Computed values

1. Ti4Ni2Pt3 [Cmmm]: DFT-r2SCAN volume 14.4 Å³ per atom
2. Al₂CaMgN₆Si₂ (100) [Pc]: DFT-r2SCAN (remark: may be polar) specific surface energy 2.27 J/m²